DFT results

formula & symmetry & case & functional & remark & highest zone-center phonon frequency [cm-1] \\
\hline
YAl$_3$O$_6$ & R3, #146 & under uniaxial strain of +0.75% in the [0001] direction & GGA-PBEsol & without LO-TO splitting & 737 \\
WIrGe & F$\bar{4}$3m, #216 & - & HSE & without LO-TO splitting & 222 \\
SrHfNiAs$_2$ & I$\bar{4}$m2, #119 & - & PET-OMat-S (machine-learned potential) & without LO-TO splitting & 238 \\
TaCo$_2$Ga & Fm$\bar{3}$m, #225 & biaxial ε$_∥$ = -2.4%, (001) plane & GGA-PBEsol & without LO-TO splitting & 225 \\
NaAgAl$_2$S$_4$ & I$\bar{4}$, #82 & - & HISS & without LO-TO splitting & 457 \\
CaCo2Si2 & I4/mmm & -2.4% biaxial strain in the (001) plane & PET-MAD-S 1.6 (machine-learned potential) & without LO-TO splitting & 415 \\
Zr$_2$InN & P6$_3$/mmc, #194 & biaxial ε$_∥$ = +1%, (11$\bar{2}$0) plane & r²SCAN & without LO-TO splitting & 508 \\
RbClF$_2$ & C2/m, #12 & - & GGA-PBEsol & without LO-TO splitting & 459 \\